Ga3Al2Sb5 in Cm, #8, V_Sb^0 (site 4 of 5), 30-atom supercell, referenced to the pure elements by PET-OMat-S (machine-learned potential) -> defect formation enthalpy ΔHf 2.84 eV
Mg2PtO4 in Imma, #74, V_O^0 (next to 2 Mg and 2 Pt), 28-atom supercell, referenced to the pure elements by SevenNet-0 (machine-learned potential) -> defect formation enthalpy ΔHf 2.94 eV